Calculated properties

With r2SCAN meta-GGA, we obtain for the (113) surface of YMg2Ge2 [P4/mmm] a work function of 4.2 eV. Calculations on the orthorhombic Ca2Ir2Cd (001) surface [Immm, orthorhombic] with r2SCAN meta-GGA yield a work function of 1.9 eV. With r²SCAN+rVV10, we obtain for the D022-scandium trialuminide (112) surface a work function of 3.8 eV. With r²SCAN+rVV10, we obtain for the rhombohedral molybdenum diboride (10-14) surface a work function of 4.8 eV.